Computed values

tetragonal AcOsSiH [P4/nmm] | DFT (r2SCAN) | shortest Os–Si bond length: 2.39 Å | shortest Ac–H bond length: 2.58 Å
Nb6InSb [Pm-3] | DFT (r2SCAN) | NN Nb–Nb separation: 2.61 Å | shortest Nb–Sb bond length: 2.95 Å | shortest Nb–In bond length: 2.97 Å
cubic Li<sub>4</sub>MoBr<sub>6</sub>F [F-43m] | r2SCAN+U+rVV10 | shortest Li–F bond length: 1.89 Å | shortest Li–Br bond length: 2.53 Å | shortest Mo–Br bond length: 2.62 Å
orthorhombic CoPa<sub>2</sub>ZrS<sub>5</sub> [Cmc2<sub>1</sub>] | DFT (r2SCAN) | shortest Co–S bond length: 2.15 Å | shortest Zr–S bond length: 2.53 Å | shortest Pa–S bond length: 2.71 Å
LaPdZn2In [Imm2] | DFT (r2SCAN) | shortest Pd–Zn bond length: 2.52 Å | shortest Zn–In bond length: 2.69 Å | NN Zn–Zn separation: 2.69 Å | shortest La–Pd bond length: 3.24 Å
MnGeSe3 [R-3] | r2SCAN+rVV10 | shortest Ge–Se bond length: 2.36 Å | shortest Mn–Se bond length: 2.63 Å
rhombohedral NiS<sub>2</sub>O<sub>6</sub> [R3] | r2SCAN+U+rVV10 | shortest S–O bond length: 1.46 Å | shortest Ni–O bond length: 2.11 Å
monoclinic RbAgLa<sub>2</sub>Br<sub>8</sub> [P2/m] | r2SCAN+rVV10 | shortest Ag–Br bond length: 2.80 Å | shortest La–Br bond length: 2.88 Å | shortest Rb–Br bond length: 3.28 Å
trigonal KCeMgBr<sub>6</sub> [P-31c] | r2SCAN+U | shortest Mg–Br bond length: 2.70 Å | shortest Ce–Br bond length: 2.92 Å | shortest K–Br bond length: 3.30 Å
triclinic AgFe<sub>2</sub>I<sub>2</sub>Br<sub>6</sub> [P-1] | r2SCAN+U+rVV10 | shortest Fe–Br bond length: 2.32 Å | shortest Fe–I bond length: 2.61 Å | shortest Ag–Br bond length: 2.75 Å
monoclinic CsRbTcO<sub>4</sub> [P2<sub>1</sub>/m] | DFT (r2SCAN) | shortest Tc–O bond length: 1.76 Å | shortest Rb–O bond length: 2.84 Å | shortest Cs–O bond length: 3.13 Å
La2Pd4GaAl3 [P-4m2] | DFT (r2SCAN) | shortest Pd–Al bond length: 2.50 Å | shortest Pd–Ga bond length: 2.57 Å | shortest La–Ga bond length: 3.34 Å
C14H10FNO2 [P21] | r2SCAN+rVV10 | shortest C–H bond length: 1.08 Å | shortest C–O bond length: 1.23 Å | shortest C–F bond length: 1.35 Å | NN C–C separation: 1.37 Å | shortest C–N bond length: 1.38 Å | shortest O–N bond length: 1.38 Å
tetragonal VF<sub>3</sub> (vanadium(III) fluoride) [I4<sub>1</sub>/a] | r2SCAN+U | shortest V–F bond length: 1.91 Å
Sr2Pt3 [Cmce] | DFT (r2SCAN) | NN Pt–Pt separation: 2.67 Å | shortest Sr–Pt bond length: 3.15 Å
orthorhombic TiRhIrPt [Pmmm] | DFT (r2SCAN) | shortest Rh–Pt bond length: 2.71 Å | shortest Ti–Ir bond length: 2.71 Å
monoclinic La<sub>4</sub>CoNi<sub>2</sub> [C2/m] | DFT (r2SCAN) | shortest Co–Ni bond length: 2.48 Å | shortest La–Co bond length: 2.77 Å | shortest La–Ni bond length: 2.78 Å
TiRhSn [P63/mmc] | DFT (r2SCAN) | shortest Rh–Sn bond length: 2.64 Å | NN Ti–Ti separation: 2.79 Å
natrochalcite NaCu<sub>2</sub>H<sub>3</sub>S<sub>2</sub>O<sub>10</sub> | r2SCAN+U | shortest H–O bond length: 0.99 Å | shortest S–O bond length: 1.45 Å | shortest Cu–O bond length: 1.95 Å | shortest Na–O bond length: 2.58 Å
Hf2Cr3Si4 [P21/c] | DFT (r2SCAN) | shortest Cr–Si bond length: 2.40 Å | shortest Hf–Si bond length: 2.65 Å
orthorhombic Ba<sub>5</sub>Sr [Cmmm] | DFT (r2SCAN) | shortest Ba–Sr bond length: 4.33 Å | NN Ba–Ba separation: 4.37 Å
SrLa2In2 [P4/mbm] | DFT (r2SCAN) | NN In–In separation: 3.04 Å | shortest La–In bond length: 3.43 Å | shortest Sr–In bond length: 3.54 Å
Rb2Cd2O3 [P21/c] | DFT (r2SCAN) | shortest Cd–O bond length: 2.15 Å | shortest Rb–O bond length: 2.80 Å
LaCeAsO2 [I4mm] | DFT (r2SCAN) | shortest Ce–O bond length: 2.28 Å | shortest La–O bond length: 2.39 Å | shortest Ce–As bond length: 3.30 Å
monoclinic Y<sub>6</sub>CuTe<sub>5</sub> [C2/m] | r2SCAN+rVV10 | shortest Y–Cu bond length: 2.75 Å | shortest Y–Te bond length: 3.07 Å
tetragonal FeCo<sub>3</sub>Al<sub>2</sub> [P4/mmm] | DFT (r2SCAN) | shortest Fe–Co bond length: 2.43 Å | shortest Co–Al bond length: 2.46 Å
rhombohedral LaYMg<sub>2</sub>Au<sub>4</sub> [R-3m] | DFT (r2SCAN) | shortest Mg–Au bond length: 2.83 Å | shortest Y–Au bond length: 2.93 Å | shortest La–Au bond length: 3.18 Å
MnNi6Sn [P-6m2] | DFT (r2SCAN) | NN Ni–Ni separation: 2.45 Å | shortest Mn–Ni bond length: 2.58 Å | shortest Ni–Sn bond length: 2.58 Å
rhombohedral Y<sub>3</sub>Mn<sub>2</sub>Fe<sub>7</sub> [R-3m] | DFT (r2SCAN) | NN Fe–Fe separation: 2.56 Å | shortest Mn–Fe bond length: 2.57 Å | shortest Y–Fe bond length: 2.99 Å | shortest Y–Mn bond length: 3.02 Å
hexagonal Zr<sub>6</sub>IrP<sub>2</sub> [P-62m] | DFT (r2SCAN) | shortest Zr–Ir bond length: 2.65 Å | shortest Zr–P bond length: 2.79 Å
cubic TiCrFeGa [F-43m] | DFT (r2SCAN) | shortest Cr–Ga bond length: 2.58 Å | shortest Fe–Ga bond length: 2.58 Å | shortest Ti–Cr bond length: 2.58 Å
rhombohedral MnTeF<sub>2</sub> [R-3m] | r2SCAN+U+rVV10 | shortest Mn–F bond length: 2.11 Å | NN Te–Te separation: 3.23 Å